{"formula": "Al2Ga2N2PAs", "sg": "Amm2, #38", "case": "1:1 superlattice", "xc": "DFT (r2SCAN)", "average distance from Al to its 2 nearest neighbors [angstrom]": 1.966}